DFT results

Calculations on PdNi8 in I4/mmm with PET-OMat-S (machine-learned potential) yield a lowest optical phonon at the zone centre (negative if imaginary) of 148.6 cm⁻¹.
Calculations on Al₂CuLiTe₄ in I4̄, No. 82 with r²SCAN (remark: doubtful) yield a mean electron mass of 0.20 electron masses.